{"formula": "alpha-quartz SiO2", "sg": "P3221", "case": "C on O's site next to interstitial K, net spin 1 μB at charge 0 and 0 μB at charge -1", "xc": "HSE", "remark": "such barriers missed their lab check, and real ones can be far lower", "height of the crossing point above the initial-state minimum in the configuration coordinate diagram, electron capture at q = 0 [eV]": 1.25, "ΔE_b for e⁻ capture (Marcus), initial charge state 0 [eV]": 1.27, "activation barrier for capture of a hole at charge -1, Marcus model [eV]": 1.91}
{"formula": "Ti on Zr's site in amorphous ZrB2", "case": "mean over sites", "xc": "RPBE on r²SCAN geometries", "remark": "not checked against measurements; a learned potential made the glass", "E_sub (vs. bulk Ti and bulk Zr) [eV]": 0.07}